DFT results

According to PBEsol, MoFeAl6 (C2/m) has a shortest interatomic distance of 2.599 angstrom.
As measured, bulk TiO2 (phase not stated) has a band gap of 3.05 eV (at T above 800 K). According to HSE06, TiO2(010) (Pnma) (7.5-Å-thick slab) has a calculated E_gap of 4.9 eV.
According to HSE06@PBE, ordered Ge0.5Si0.5O2 (P2_1) has a calculated largest eigenvalue gap in the neighborhood of the Fermi level of 5.875 eV and a calculated energy of the lowest unoccupied state relative to the highest occupied state of 5.875 eV.
At the LDA level, ordered Ga0.8Al0.2P(11-20) (R3m) (5.8-Å-thick slab) shows an ionization potential of 5.5 eV.
According to r²SCAN+D3(BJ), a 2D form of ordered Hf0.5Ti0.5Se2 (C2/m) (thickness of 3 layers) has a nearest-neighbor distance averaged over all atoms of 2.583 angstrom, a separation of the outermost nuclei along the surface normal of 15.39 angstrom and an avg. interlayer spacing of 6.131 angstrom.
At the LDA level, CSi3 (P21/m) shows a cell volume per atom of 15 Å³ per atom.
According to PBE, IrNiSi2(010) (Pmc2_1) (11.9-Å-thick slab) has a density of states within about 0.2 eV of the Fermi energy of 0.351 states/eV per atom.
According to PET-OMat-S (machine-learned potential), ordered Mg0.5Zn0.5Se(11-20) (P3m1) (4.1-Å-thick slab) has a surface formation energy of 0.3 J/m2.
At the rVV10 level, H4FeMnO4 (P2/m) (remark: not the ground state) shows an avg. interlayer spacing of 4.583 angstrom.
At the SevenNet-l3i5 (machine-learned potential) level, a N_{O} center in MgO (I4/mmm) ((001)-oriented, in-plane biaxial strain of -1.2%, 1 of 16 sites doped) shows a substitution energy E_sub of 5.6 eV.
At the r²SCAN level, InGa3AsPSb2(010) (Cm) (4.2-Å-thick slab) shows an ionization potential of 5.3 eV.
According to rev-vdW-DF2, PtP2SnSe6 (C2) has an avg. interlayer spacing of 6.811 angstrom.
According to SevenNet-l3i5 (machine-learned potential), Sc2AlN3(001) (I4/mmm) (6.5-Å-thick slab) has a surface formation energy of 0.8 J/m2.
According to HSE06, a 2D form of NiPS4 (C2/m) (thickness of 2 layers) (remark: doubtful: this k-mesh is coarse for a metal) has a WF of 6.2 eV.
According to PBE+D3(BJ), TeS2 (C2) has an average distance d_avg from Te to the 2 nearest atoms of 2.523 angstrom.
According to PBE0@PBE, Ga3PAs2(11-20) (P3m1) (3.9-Å-thick slab) has a calculated min. direct gap of 3.240 eV.
At the WC level, CoCu4(100) (C2/m) (3.7-Å-thick slab) (remark: doubtful: it includes the strain energy of another functional's geometry) shows a surface formation energy of 2.4 J/m2.
At the r²SCAN+D4 level, a 2D form of Bi2InSb3Te9 (Cm) (1L) shows a calculated E_gap of 0.7 eV.
According to PBEsol, Ti2RuAl (P4/mmm) has an a of 3.112 angstrom, a c lattice constant of 6.144 angstrom, a crystallographic density D_x of 6.247 g/cm^3, a nearest-neighbor distance averaged over all atoms of 2.659 angstrom and a shortest interatomic distance of 2.633 angstrom.
At the optB88-vdW level, a neutral Se interstitial in Zn3SeTe2 (P3m1) (24-atom cell, from the pure elements) (remark: doubtful: it includes the strain energy of another functional's geometry) shows a ΔE_f of 2.2 eV.
According to r²SCAN, perovskite BaZrS3(100) (Pnma) (3.5-Å-thick slab) has a nearest-neighbor distance averaged over all atoms of 2.581 angstrom, a film thickness t from the outermost nuclear positions of 2.201 angstrom and a shortest interatomic distance of 2.414 angstrom.
According to LDA, a N_{i}^{0} center in Ge3N4 (I-43d) (cell size N_atoms = 28) has a total magnetic moment per cell of 1 μ_B and a maximum spin magnetic moment on a single atom of 0.452 μ_B.
According to HSE06@PBE, ordered ZnSe0.5Te0.5(11-20) (P3m1) (4.2-Å-thick slab) has an ionization potential of 6.4 eV.
According to PBE+D3, In substituting for Pb in 4H-PbI2 (P63mc) (1 in 8) (remark: doubtful: the moment doesn't fit the electron count, so bands are partly filled on this k-mesh) has a total magnetic moment per cell of 0.778 μ_B and a maximum spin magnetic moment on a single atom of 0.254 μ_B.
At the HSE06@PBE level, a 2D form of MoTe4Br shows an electron affinity χ of 3.8 eV.
At the HSE06 level, Br substituting for S in W2SSe3 (P3m1) (1 in 4) shows a calculated largest eigenvalue gap in the neighborhood of the Fermi level of 0.666 eV, a calculated energy of the lowest unoccupied state relative to the highest occupied state of 0.000 eV, a total magnetic moment per cell of 1 μ_B and a maximum spin magnetic moment on a single atom of 0.299 μ_B.
According to optB88-vdW, Si2CN4(100) (Aea2) (11.1-Å-thick slab) (remark: doubtful: it includes the strain energy of another functional's geometry) has a surface formation energy of 1.4 J/m2.
According to SevenNet-0 (machine-learned potential), a 2D form of MoVTe4 (Pmma) (1L) (remark: doubtful: it includes the strain energy of another functional's geometry) has an E_f of -0.3 eV per atom.
At the PBEsol level, ordered Hf0.5Ti0.5(100) (C2) (6.6-Å-thick slab) shows a surface formation energy of 2.3 J/m2.
At the PBEsol level, a P_{O} center (site 1 of 4) in ordered Sn0.5Si0.5O2 (P2_1) (site fraction 1/16) shows a substitution energy E_sub of 4.8 eV.
At the r²SCAN level, rock-salt InN (Fm-3m) shows an arithmetic mean of the Voigt and Reuss shear moduli of 110.0 GPa, an E_VRH of 275.7 GPa, a C11 of 294.2 GPa, a C12 of 132.3 GPa, a C44 of 135.1 GPa and an isotropic Poisson ratio (VRH) of 0.253.
At the SevenNet-l3i5 (machine-learned potential) level, TaWO4 (P-421m) (remark: doubtful: it relaxed to a cell whose proportions differ from the given one's by over 8%) shows an arithmetic mean of the Voigt and Reuss shear moduli of 71.76 GPa, an E_VRH of 193.4 GPa, a C11 of 268.8 GPa, a C12 of 201.6 GPa, a C13 of 158.0 GPa and a C33 of 331.6 GPa.